First-principles data

| compound | symmetry | system | method | remark | result |
|---|---|---|---|---|---|
| excess V atom in non-crystalline Si₃N₄ | - | defect charge 0, energetically preferred site of each cell, arithmetic mean over cells | r²SCAN | this method missed its lab check; a learned potential made the glass; the guest binds to a flaw of the glass in some cells | shortest V–X distance (X = any atom) 2.06 Å |
| Pt | #225 | substitutional V on the Pt site at the 1/2⟨110⟩ 60° dislocation, b = 1/2⟨110⟩, ξ ∥ ⟨110⟩, (111) glide plane, defect repeated periodically every 8.3 Å along the line | PBEsol | - | nearest-neighbor distance of V in the bulk 2.71 Å; q_Löwdin(V), bulk 0.36 e |